formula; space group; theory; result; expt.
Ca4Au3Sn; Pmm2; DFT-r2SCAN; "unscreened plasma energy of free electrons 3.61 eV; least unscreened plasma energy over polarisations 2.46 eV; lowest plasmon 7.36 eV; plasmonic quality −ε1/ε2 at 633 nm 0.25; sunlight absorbed by an opaque piece 42 %; daylight through a 10 nm film 40 %"; -
Y2ScAu6; C2/m; DFT-r2SCAN; "unscreened plasma energy of free electrons 3.53 eV; least unscreened plasma energy over polarisations 3.29 eV; lowest plasmon 11.38 eV; plasmonic quality −ε1/ε2 at 633 nm 0.03; sunlight absorbed by an opaque piece 45 %; daylight through a 10 nm film 33 %"; -
MnNi3Al2; P-3m1; DFT-r2SCAN; "unscreened plasma energy of free electrons 3.81 eV; least unscreened plasma energy over polarisations 3.30 eV; lowest plasmon 16.72 eV; plasmonic quality −ε1/ε2 at 633 nm 0.14; sunlight absorbed by an opaque piece 41 %; daylight through a 10 nm film 31 %"; -
La2Pt4AlSn3; P-4m2; DFT-r2SCAN; "unscreened plasma energy of free electrons 4.21 eV; least unscreened plasma energy over polarisations 2.61 eV; lowest plasmon 12.87 eV; sunlight absorbed by an opaque piece 43 %; daylight through a 10 nm film 34 %; width of hyperbolic range 0.00 eV"; -
Sr2Ag4Al3; Fmmm; DFT-r2SCAN; "unscreened plasma energy of free electrons 4.50 eV; least unscreened plasma energy over polarisations 4.37 eV; lowest plasmon 10.65 eV; plasmonic quality −ε1/ε2 at 633 nm 0.45; sunlight absorbed by an opaque piece 32 %; daylight through a 10 nm film 28 %"; -
Mg7In5; C2/m; DFT-r2SCAN; "unscreened plasma energy of free electrons 6.34 eV; least unscreened plasma energy over polarisations 5.92 eV; lowest plasmon 11.35 eV; plasmonic quality −ε1/ε2 at 633 nm 2.1; sunlight absorbed by an opaque piece 13 %; daylight through a 10 nm film 16 %"; -
Sc3Al; Immm; DFT-r2SCAN; "unscreened plasma energy of free electrons 3.21 eV; least unscreened plasma energy over polarisations 3.01 eV; lowest plasmon 13.54 eV; sunlight absorbed by an opaque piece 45 %; daylight through a 10 nm film 23 %; width of hyperbolic range 0.00 eV"; -
HfAuZn; P6_3/mmc; DFT-r2SCAN; "unscreened plasma energy of free electrons 5.79 eV; least unscreened plasma energy over polarisations 4.08 eV; lowest plasmon 14.09 eV; plasmonic quality −ε1/ε2 at 633 nm 0.11; sunlight absorbed by an opaque piece 40 %; daylight through a 10 nm film 24 %"; -
La3B2N4; Immm; DFT-r2SCAN; "unscreened plasma energy of free electrons 2.45 eV; least unscreened plasma energy over polarisations 1.83 eV; lowest plasmon 12.94 eV; interband onset 0.36 eV; sunlight absorbed by an opaque piece 73 %; daylight through a 10 nm film 68 %"; -
WPd2Pt3; Cmmm; DFT-r2SCAN; "unscreened plasma energy of free electrons 4.13 eV; least unscreened plasma energy over polarisations 3.60 eV; sunlight absorbed by an opaque piece 34 %; daylight through a 10 nm film 9 %; width of hyperbolic range 0.00 eV; mean interband ε2 from 800 to 2500 nm 56"; -
rhodium (Rh); -; DFT-r2SCAN; "unscreened plasma energy of free electrons 10.32 eV; lowest plasmon 9.12 eV; plasmonic quality −ε1/ε2 at 633 nm 1.2; sunlight absorbed by an opaque piece 16 %; daylight through a 10 nm film 10 %; mean interband ε2 from 800 to 2500 nm 58"; plasma energy = 4.16 eV (from infrared Drude fit, optical)
Ba2Mg3Pd2; C2/m; DFT-r2SCAN; "unscreened plasma energy of free electrons 3.28 eV; least unscreened plasma energy over polarisations 2.87 eV; lowest plasmon 7.03 eV; plasmonic quality −ε1/ε2 at 633 nm 0.70; sunlight absorbed by an opaque piece 39 %; daylight through a 10 nm film 40 %"; -
PdRh3Te8; C2/m; r2SCAN+rVV10; "unscreened plasma energy of free electrons 4.63 eV; least unscreened plasma energy over polarisations 3.78 eV; lowest plasmon 18.88 eV; plasmonic quality −ε1/ε2 at 633 nm 0.11; sunlight absorbed by an opaque piece 39 %; daylight through a 10 nm film 21 %"; -
ScRhCuSn; F-43m; DFT-r2SCAN; "unscreened plasma energy of free electrons 4.46 eV; lowest plasmon 13.97 eV; plasmonic quality −ε1/ε2 at 633 nm 0.19; sunlight absorbed by an opaque piece 48 %; daylight through a 10 nm film 35 %; mean interband ε2 from 800 to 2500 nm 19"; -
cerium disilicide (CeSi2); I4_1/amd; DFT-r2SCAN; "unscreened plasma energy of free electrons 4.51 eV; least unscreened plasma energy over polarisations 4.37 eV; lowest plasmon 15.35 eV; plasmonic quality −ε1/ε2 at 633 nm 0.09; sunlight absorbed by an opaque piece 39 %; daylight through a 10 nm film 25 %"; -
NbCo4Ru; F-43m; DFT-r2SCAN; "unscreened plasma energy of free electrons 3.15 eV; lowest plasmon 9.92 eV; sunlight absorbed by an opaque piece 36 %; daylight through a 10 nm film 14 %; mean interband ε2 from 800 to 2500 nm 70"; -
Bi2PtO4; P4/ncc; DFT-r2SCAN; "unscreened plasma energy of free electrons 1.61 eV; least unscreened plasma energy over polarisations 1.05 eV; sunlight absorbed by an opaque piece 78 %; daylight through a 10 nm film 76 %; width of hyperbolic range 0.13 eV; mean interband ε2 from 800 to 2500 nm 2.3"; -
Ni2InO4; Fd-3m; r2SCAN+U; "unscreened plasma energy of free electrons 1.78 eV; lowest plasmon 1.22 eV; width of clear window above plasmon 0.15 eV; mean interband ε2 from 800 to 2500 nm 5.6"; -
CaMgZn; Pnma; DFT-r2SCAN; "unscreened plasma energy of free electrons 4.52 eV; least unscreened plasma energy over polarisations 3.85 eV; lowest plasmon 10.80 eV; plasmonic quality −ε1/ε2 at 633 nm 1.8; sunlight absorbed by an opaque piece 22 %; daylight through a 10 nm film 39 %"; -
FeNi2Al3; P4/mmm; DFT-r2SCAN; "unscreened plasma energy of free electrons 4.56 eV; least unscreened plasma energy over polarisations 3.11 eV; lowest plasmon 19.44 eV; plasmonic quality −ε1/ε2 at 633 nm 0.20; sunlight absorbed by an opaque piece 43 %; daylight through a 10 nm film 33 %"; -
Mg6Ni5; Immm; DFT-r2SCAN; "unscreened plasma energy of free electrons 4.34 eV; least unscreened plasma energy over polarisations 3.44 eV; lowest plasmon 14.09 eV; plasmonic quality −ε1/ε2 at 633 nm 0.76; sunlight absorbed by an opaque piece 35 %; daylight through a 10 nm film 40 %"; -
Sr2UNpN6; C2/m; DFT-r2SCAN; "unscreened plasma energy of free electrons 2.69 eV; least unscreened plasma energy over polarisations 1.95 eV; lowest plasmon 1.05 eV; width of clear window above plasmon 0.37 eV; sunlight absorbed by an opaque piece 66 %; daylight through a 10 nm film 42 %"; -
SrMgAl4; P6/mmm; DFT-r2SCAN; "unscreened plasma energy of free electrons 6.44 eV; least unscreened plasma energy over polarisations 4.48 eV; lowest plasmon 12.58 eV; plasmonic quality −ε1/ε2 at 633 nm 0.34; sunlight absorbed by an opaque piece 32 %; daylight through a 10 nm film 19 %"; -
RhCu2Au; P4/mmm; DFT-r2SCAN; "unscreened plasma energy of free electrons 4.35 eV; plasmonic quality −ε1/ε2 at 633 nm 0.39; sunlight absorbed by an opaque piece 34 %; daylight through a 10 nm film 20 %; width of hyperbolic range 0.00 eV; mean interband ε2 from 800 to 2500 nm 45"; -